Calculated properties

diamond cubic elemental silicon, Au–Se complex (Au_Si–Se_Si), net charge +1, S = 1 spin state, roughly trigonal (C_3v) by r²SCAN on HSE06 geometries (remark: the ground state is unsure) => total spin population on the Au atoms 0.35 electrons, total spin population on the Se atoms 0.02 electrons, total spin population on the Si atoms 1.63 electrons